A neutral vacancy on the Sc sublattice in Sc2Pt2In (P4/mbm) (30-atom host supercell) was studied in HISS, where its density of states within about 0.4 eV of the Fermi level equals 0.445 states/eV per atom.

The (001) surface of IrPTe (Pbca) (18.3 Å film) was studied in DFT-LDA, where its ionization potential equals 5.0 eV.

V substituting for Ti in Ti2GaC MAX phase (P63/mmc) (1 in 16) was studied in MS-PBEl, where its density of states within about 0.4 eV of the Fermi level equals 0.358 states/eV per atom.

Within HSE06 hybrid DFT, a neutral vacancy on the Sn sublattice (next to 3 Si and 1 Sn) in Sn2Ge2Si3 (Cm) (42-atom host supercell) is found to have a computed gap between filled and empty levels of 0.000 eV.